DFT results

* (41-51) twin boundary in WC-type WC: LAK + Landauer transport (remark: the same calculation in r2SCAN missed its lab check on pure metals' clean boundaries) resistance-area product 17.4 fΩ m², mean probability of electron backscattering at the interface 78.0 %, specific Landauer conductance (per unit area) 0.04482 ×10¹⁵ S/m²
* gaseous MoCl3(OtBu), name: (tert-butoxo)trichloromolybdenum: r²SCAN-D4//ωB97X-D3(BJ) (remark: not checked against measurements) vertical ionisation energy (VIE) 7.83 eV, AIE 7.53 eV, vertical EA 1.09 eV, electron affinity E(optimized neutral) − E(optimized anion) 2.02 eV, anion vertical detachment energy 2.77 eV
* low-density amorphous InGaZnO4 (5.53 g/cm³), Ga atom (bonded to 4 O at 1.81 to 1.91 Å), quenched sample no. 5, free of defects: LAK on r²SCAN geometries (remark: such values missed their lab check; a learned potential made the glass) ⁷¹Ga quadrupole coupling C_Q (eQV_zz/h) 16.7 MHz
* rhombohedral aluminum fluoride, Mg_Al center: r²SCAN with HSE06 band edges + a polaron self-interaction correction (remark: such peaks were too low in GaN; this method missed its lab check on levels) photoluminescence peak energy for radiative recombination of a conduction-band electron with the defect in charge state 0 5.15 eV